Calculated properties

[r2SCAN+U + SOC] O1-NiO₂ (remark: The undoped crystal's own electrons and holes change the coefficient by 10 μV/K or more up to 10¹⁸ per cm³ at 900 K, and the second set's often at heavier doping and lower temperature too. Those values hang on the gap, and on giving electrons and holes the same relaxation time. HSE06 gives these bands a gap of 2.48 eV): S (undoped, τ ∝ 1/DOS, 900 K) = -691 uV/K
[r2SCAN+U] MnAl₂AsO₈ in Cmmm, #65, at 300 K: lattice thermal conductivity = 32 W/(m K), isotopically pure lattice thermal conductivity = 32 W/(m K), lattice thermal conductivity κL for 100 nm grains = 17 W/(m K), phonon thermal diffusivity = 10 mm²/s, heat capacity at constant volume (Cv) = 3.10 MJ/(m³ K), heat-capacity-weighted anharmonic phonon linewidth as a percentage of frequency = 0.81
[r2SCAN and r2SCAN+rVV10] Ag₄ZrSe₄ in I-42m, #121: largest linear electro-optic coefficient = 1.20 pm/V, largest product of the cubed refractive index and the Pockels coefficient = 21.8 pm/V, largest n³r divided by the dielectric constant along the field = 2.52 pm/V
[r2SCAN + SOC] SrLaAsTe in R3m, #160 (remark: The undoped crystal's own electrons and holes change the coefficient by 10 μV/K or more up to 10¹⁸ per cm³ at 900 K, and the second set's often at heavier doping and lower temperature too. Those values hang on the gap, and on giving electrons and holes the same relaxation time. r2SCAN usually makes a gap too narrow. HSE06 gives these bands a gap of 1.12 eV): σa/τ (undoped, 600 K) = 0.00048 ×10¹⁸ per Ω m s, σa/τ (undoped, 900 K) = 0.022 ×10¹⁸ per Ω m s, intrinsic σ/τ along c at 600 K = 0.00049 ×10¹⁸ per Ω m s, intrinsic σ/τ along c at 900 K = 0.022 ×10¹⁸ per Ω m s
[r2SCAN+U and HSE06] Y₃Fe₅O₁₂ garnet: position of the strongest infrared absorption band = 306 1/cm, band strength A of the most intense IR absorption = 4236 km/mol, total infrared absorption intensity = 17256 km/mol, highest LO frequency of the IR-active modes = 715 1/cm
[PBEsol+U] Ni₃Cr₂O₈ in C222₁, #20: static dielectric constant κ = 14.4
[r2SCAN+rVV10] InSiTe₃ in P-31m, #162, at 300 K: median phonon group velocity (heat-carrying modes, κ_max direction) = 1.6 km/s, κ-weighted median phonon lifetime for transport along the most conductive direction = 16 ps
[HSE06 + SOC] MoO₃ in P4/nmm, #129, CB electrons: (S²σ/τ)_max at T = 300 K = 14 ×10¹⁰ W/(m K² s), (S²σ/τ)_max at T = 600 K = 27 ×10¹⁰ W/(m K² s), (S²σ/τ)_max at T = 900 K = 39 ×10¹⁰ W/(m K² s)
[r2SCAN+rVV10 and r2SCAN] Ge₂P₂S₆ in Pc, #7: elastic stiffness constant C11 = 61.5 GPa, elastic stiffness constant C12 = 10.1 GPa, elastic stiffness constant C13 = 6.9 GPa, elastic stiffness constant C22 = 29.1 GPa, elastic stiffness constant C23 = 13.7 GPa, elastic stiffness constant C33 = 26.6 GPa
[r2SCAN+rVV10] CuSbAs₂ in I-42d, #122, at 300 K: lattice thermal conductivity along the a axis = 10 W/(m K), κph ∥ b = 10 W/(m K), lattice thermal conductivity along the c axis = 9.6 W/(m K)
[r2SCAN meta-GGA] Sn₂IF₃ in C222₁, #20 (remark: signs depend on the cell's orientation): piezoelectric tensor component e14 = -0.13 C/m², piezoelectric tensor component e25 = -0.02 C/m², piezoelectric tensor component e36 = 0.07 C/m²
[r2SCAN meta-GGA] NZP-type RbTi₂(PO₄)₃: rms displacement of O along c at 298 K = 0.096 Å, O RMS displacement ⊥ c at 298 K = 0.106 Å
[r2SCAN meta-GGA] Na₂Ti₆O₁₃ in C2/m, #12, at 300 K: lattice thermal conductivity κL of an individual 100 nm crystallite along the a axis = 1.2 W/(m K), single-grain lattice thermal conductivity κl (b axis, 100 nm grain) = 2.5 W/(m K), grain-interior phonon thermal conductivity parallel to c at 100 nm grain size = 2.1 W/(m K)
[r2SCAN meta-GGA] SrAl₂P₂ in P6₃/mmc, #194, at 600 K: lattice thermal conductivity = 5.4 W/(m K), isotopically pure lattice thermal conductivity = 5.4 W/(m K), lattice thermal conductivity κL for 100 nm grains = 3.7 W/(m K), phonon thermal diffusivity = 3.1 mm²/s, heat capacity at constant volume (Cv) = 1.76 MJ/(m³ K), heat-capacity-weighted anharmonic phonon linewidth as a percentage of frequency = 1.9
[r2SCAN + SOC] Ba2Cd2As3 in C2/m, holes (remark: The undoped crystal's own electrons and holes change the coefficient by 10 μV/K or more up to 10¹⁹ per cm³ at 600 K and up to 10¹⁹ at 900 K, and the second set's often at heavier doping and lower temperature too. Those values, of which some even have their sign reversed, hang on the gap, and on giving electrons and holes the same relaxation time. r2SCAN usually makes a gap too narrow. HSE06 gives these bands a gap of 0.65 eV): thermopower S with 1e+18 carriers/cm³ at 600 K = 82 uV/K, thermopower S with 1e+19 carriers/cm³ at 600 K = 316 uV/K, thermopower S with 1e+20 carriers/cm³ at 600 K = 153 uV/K, thermopower S with 1e+21 carriers/cm³ at 600 K = 7 uV/K
[r2SCAN meta-GGA] SrWON₂ in P1, #1 (remark: without LO-TO splitting): highest phonon wavenumber at q = 0 (without LO–TO splitting) = 1048 1/cm
[r2SCAN meta-GGA] CdP₂ in Pna2₁, #33, at 600 K: frequency ω at which the normalized cumulative κL reaches 50% = 31 1/cm, frequency ω at which the normalized cumulative κL reaches 90% = 63 1/cm
[r2SCAN meta-GGA] Lu₂O₃ in Ia-3, #206, at 600 K: median free path ℓ of the phonons that carry heat = 69 nm, median group velocity vg of the heat carriers = 2.5 km/s, median relaxation time τ of the heat carriers = 24 ps
[r2SCAN meta-GGA] SrMg₂N₂ in P-3m1, #164, at 600 K: 50% thermal conductivity accumulation frequency at 100 nm grain size = 113 1/cm, 90% thermal conductivity accumulation frequency at 100 nm grain size = 358 1/cm
[HSE06 + SOC] K₃Rh(C₂O₄)₂Cl₂·4H₂O in C2/m, #12, CB electrons (remark: The electrons are so heavy that they may hop rather than move in bands, which the calculation assumes): thermopower S with 1e+18 carriers/cm³ at 600 K = -744 uV/K, thermopower S with 1e+19 carriers/cm³ at 600 K = -546 uV/K, thermopower S with 1e+20 carriers/cm³ at 600 K = -346 uV/K, thermopower S with 1e+21 carriers/cm³ at 600 K = -132 uV/K
[HSE06 + SOC] Sn₃(PO₄)F₃ in R3, #146, CB electrons: thermopower S with 1e+18 carriers/cm³ at 900 K = -791 uV/K, thermopower S with 1e+19 carriers/cm³ at 900 K = -593 uV/K, thermopower S with 1e+20 carriers/cm³ at 900 K = -395 uV/K, thermopower S with 1e+21 carriers/cm³ at 900 K = -196 uV/K
[r2SCAN meta-GGA] KSn(SO₄)F in P-1, #2: average phonon frequency of the K atoms = 126 1/cm, average phonon frequency of the Sn atoms = 110 1/cm, average phonon frequency of the S atoms = 670 1/cm, average phonon frequency of the O atoms = 478 1/cm, average phonon frequency of the F atoms = 247 1/cm
[r2SCAN meta-GGA] Ag₂Ga₂TeS₃ in C2, #5: percent change in lattice parameter a per 1% change in volume = 0.39, percent change in lattice parameter b per 1% change in volume = 0.39, axial strain εc (%) at a volume strain of 1% = 0.19
[r2SCAN meta-GGA] Cu₂ZnSiSe₃S in Cm, #8: F_vib(50 K) = 34 meV atom⁻¹, F_vib(100 K) = 30 meV atom⁻¹, F_vib(200 K) = 11 meV atom⁻¹, F_vib(298 K) = -18 meV atom⁻¹, F_vib(600 K) = -150 meV atom⁻¹, F_vib(1000 K) = -385 meV atom⁻¹
[r2SCAN+rVV10] BaSrMgP₂ in Cmc2₁, #36, at 300 K: lattice thermal conductivity κL of an individual 100 nm crystallite along the a axis = 3.0 W/(m K), single-grain lattice thermal conductivity κl (b axis, 100 nm grain) = 1.3 W/(m K), grain-interior phonon thermal conductivity parallel to c at 100 nm grain size = 2.1 W/(m K)
[r2SCAN meta-GGA] LaInWO6 in P-31c (remark: without LO-TO splitting): highest phonon wavenumber at q = 0 (without LO–TO splitting) = 790 1/cm
[r2SCAN+U] InGeWO₆ in P4₂nm, #102, at 300 K: 50% thermal conductivity accumulation frequency at 100 nm grain size = 98 1/cm, 90% thermal conductivity accumulation frequency at 100 nm grain size = 235 1/cm
[r2SCAN meta-GGA] Ti₂Sn₃O₁₀ in Cmm2, #35: specific heat cv at 298 K = 0.454 J g⁻¹ K⁻¹
[r2SCAN meta-GGA] Cu₃MnSe₄ in P-43m, #215: F_vib(50 K) = 27 meV atom⁻¹, F_vib(100 K) = 22 meV atom⁻¹, F_vib(200 K) = 0.0 meV atom⁻¹, F_vib(298 K) = -33 meV atom⁻¹, F_vib(600 K) = -179 meV atom⁻¹, F_vib(1000 K) = -431 meV atom⁻¹
[HSE06 + SOC] PtSnSe₄ in P2/m, #10: ni(600 K) = 2.7e+16 per cm³, ni(900 K) = 8.5e+17 per cm³
[r2SCAN meta-GGA] Ca₃GeS₄ in Pmm2, #25: position of the strongest infrared absorption band = 242 1/cm, band strength A of the most intense IR absorption = 869 km/mol, total infrared absorption intensity = 4472 km/mol, highest LO frequency of the IR-active modes = 332 1/cm
[r2SCAN meta-GGA] Ti4ON3 in Pm-3m: zero-point volume expansion = 0.78 % of volume, V(300 K) = 9.63 Å^3/atom, density ρ at T = 300 K = 5.38 g cm⁻³, static bulk modulus B0 = 281 GPa, modulus of hydrostatic compression at a temperature of 0 K = 274 GPa, modulus of hydrostatic compression at a temperature of 300 K = 270 GPa